First-principles data

Task: estimate the transition-state theory on r²SCAN+rVV10 result for imidazole adsorbed on OH-terminated amorphous HfO2 (6.7 OH nm⁻²) (1.19 nm² surface unit cell, gas-phase pressure of 10 Pa) (remark: not checked against measurements; one patch of a glass that a learned potential made).
Answer: log10 of the equilibrium fractional coverage by the intact molecule, ignoring reactions (250 °C) -0.2

Q: What does transition-state theory on r²SCAN+rVV10 give for HfI4 adsorbed on a full inhibitor layer of (dimethylamino)trimethylsilane (bound by SiMe3(NMe2) → SiC5H14N* + ½ H2; 2.0 per nm²) on bare W(110) (1.48 nm² cell, gas at 10 Pa) (remark: not checked against measurements; it binds more strongly between the inhibitors; with estimated vibrations)?
A: The log10 of the equilibrium fractional coverage by the intact molecule, ignoring reactions (250 °C) is -10.5.

Q: What does transition-state theory on r²SCAN+rVV10 give for MoCl5 adsorbed on a full inhibitor layer of ethanol (bound by EtOH → C2H5O* + ½ H2; 5.7 per nm²), less one molecule per cell, on clean ruthenium (0001) surface (1.57 nm² surface unit cell, gas-phase pressure of 10 Pa) (remark: not checked against measurements; the inhibitors move aside, over an unknown barrier; with estimated vibrations)?
A: The log10 of the equilibrium fractional coverage by the intact molecule, ignoring reactions (400 °C) is 0.0.

Task: estimate the transition-state theory on optB88-vdW//r²SCAN+rVV10 result for H2 adsorbed on non-crystalline SiO2 with 4.1 OH groups per square nanometre and Mo(=NtBu)2(NMe2) grafted onto O by dimethylamine elimination between Mo(=NtBu)2(NMe2)2 and a surface O-H group (1.45 nm² surface unit cell, gas-phase pressure of 10 Pa) (remark: not checked against measurements; one patch of a glass that a learned potential made; the slab has a lower form).
Answer: log10 of the equilibrium fractional coverage by the intact molecule, ignoring reactions (250 °C) -7.2

Task: estimate the transition-state theory on rev-vdW-DF2//r²SCAN+rVV10 result for ethanethiol adsorbed on bare TiN(100) (1.16 nm² cell, gas at 10 Pa) (remark: not checked against measurements).
Answer: log10 of the equilibrium fractional coverage by the intact molecule, ignoring reactions (250 °C) -5.7

Q: What does transition-state theory on r²SCAN+rVV10 give for HfCl4 adsorbed on a full inhibitor layer of bis(dimethylamino)dimethylsilane (bound by SiMe2(NMe2)2 → SiC6H17N2* + ½ H2; 2.0 per nm²) on clean molybdenum (110) surface (1.54 nm² surface unit cell, gas-phase pressure of 10 Pa) (remark: not checked against measurements; it binds more strongly between the inhibitors; rates may be too high at low temperature; with estimated vibrations)?
A: The log10 of the equilibrium fractional coverage by the intact molecule, ignoring reactions (250 °C) is -8.5.

Q: What does transition-state theory on ωB97M-V//r²SCAN+rVV10 give for (dimethylamino)trimethylsilane adsorbed on Si0.5Ge0.5(100), with OH on each dimer's Si and H on its Ge, on alternate sides of the row (1.22 nm² surface unit cell, gas-phase pressure of 10 Pa) (remark: not checked against measurements; one random arrangement of the alloy)?
A: The log10 of the equilibrium fractional coverage by the intact molecule, ignoring reactions (250 °C) is -6.6.

Q: What does transition-state theory on optB88-vdW//r²SCAN+rVV10 give for RuO4 adsorbed on a full inhibitor layer of CF3COOH (bound by CF3COOH → C2O2F3* + ½ H2; 6.1 per nm²), less one molecule per cell, on clean copper (111) surface (1.48 nm² surface unit cell, gas-phase pressure of 10 Pa) (remark: not checked against measurements; the inhibitors move aside, over an unknown barrier; with estimated vibrations)?
A: The log10 of the equilibrium fractional coverage by the intact molecule, ignoring reactions (250 °C) is 0.0.

Q: What does transition-state theory on r²SCAN+rVV10 give for bis(2,4-dimethylpentadienyl)ruthenium adsorbed on a full inhibitor layer of acetylacetone (enol) (bound by Hacac + NH2* → C5H7O2* + NH3; 3.4 per nm²) on amorphous Si3N4 with 4.3 NH2 and 4.3 NH per nm² (1.16 nm² cell, gas at 10 Pa) (remark: not checked against measurements; one patch of a glass that a learned potential made; the slab has a lower form; with estimated vibrations)?
A: The log10 of the equilibrium fractional coverage by the intact molecule, ignoring reactions (250 °C) is -9.3.

Q: What does transition-state theory on rev-vdW-DF2//r²SCAN+rVV10 give for MoO2Cl2 adsorbed on a full inhibitor layer of aniline (bound by aniline + OH* → C6H6N* + H2O; 2.3 per nm²), less one molecule per cell, on hydroxylated m-ZrO2(-111) surface (4.5 bridging OH/nm²) (1.33 nm² surface unit cell, gas-phase pressure of 10 Pa) (remark: not checked against measurements; with estimated vibrations)?
A: The log10 of the equilibrium fractional coverage by the intact molecule, ignoring reactions (400 °C) is -1.4.

Task: estimate the transition-state theory on r²SCAN+rVV10 result for Mo(CO)6 adsorbed on a full inhibitor layer of benzotriazole (bound by benzotriazole + OH* → C6H4N3* + H2O; 3.6 per nm²) on OH-terminated amorphous Al2O3 (7.2 OH nm⁻²) (1.11 nm² surface unit cell, gas-phase pressure of 10 Pa) (remark: not checked against measurements; one patch of a glass that a learned potential made; the slab has a lower form; with estimated vibrations).
Answer: log10 of the equilibrium fractional coverage by the intact molecule, ignoring reactions (250 °C) -7.5

Q: What does transition-state theory on r²SCAN+rVV10 give for bis(tert-butylimido)bis(dimethylamido)molybdenum adsorbed on amorphous Ta2O5 with 4.7 OH per nm² (1.27 nm² cell, gas at 10 Pa) (remark: not checked against measurements; a lower, reacted state exists; crowded by its periodic images; one patch of a glass that a learned potential made; the slab has a lower form)?
A: The log10 of the equilibrium fractional coverage by the intact molecule, ignoring reactions (250 °C) is -0.7.

Q: What does transition-state theory on rev-vdW-DF2//r²SCAN+rVV10 give for MoCl5 adsorbed on a full inhibitor layer of aniline (bound by aniline + OH* → C6H6N* + H2O; 2.7 per nm²) on a-MoO3 with 4.1 OH/nm² (Mo native oxide model) (1.46 nm² surface unit cell, gas-phase pressure of 10 Pa) (remark: not checked against measurements; one patch of a glass that a learned potential made; with estimated vibrations)?
A: The log10 of the equilibrium fractional coverage by the intact molecule, ignoring reactions (400 °C) is -6.6.

Q: What does transition-state theory on r²SCAN+rVV10 give for aniline adsorbed on bare NiAl(110) surface (0.92 nm² surface unit cell, gas-phase pressure of 10 Pa) (remark: not checked against measurements)?
A: The log10 of the equilibrium fractional coverage by the intact molecule, ignoring reactions (250 °C) is -3.7.

Q: What does transition-state theory on optB88-vdW//r²SCAN+rVV10 give for H2 adsorbed on wz-CoO(0001) with 5.7 bridging OH nm⁻², as a model of the native oxide on cobalt (1.40 nm² surface unit cell, gas-phase pressure of 10 Pa) (remark: not checked against measurements; this method nearly closes the oxide's gap)?
A: The log10 of the equilibrium fractional coverage by the intact molecule, ignoring reactions (250 °C) is -7.9.

Q: What does transition-state theory on rev-vdW-DF2//r²SCAN+rVV10 give for tricarbonyl(trimethylenemethane)ruthenium adsorbed on amorphous WO3 surface bearing 4.1 OH groups per square nanometer, a model of the native oxide on W metal (1.46 nm² surface unit cell, gas-phase pressure of 10 Pa) (remark: not checked against measurements; one patch of a glass that a learned potential made)?
A: The log10 of the equilibrium fractional coverage by the intact molecule, ignoring reactions (250 °C) is -8.4.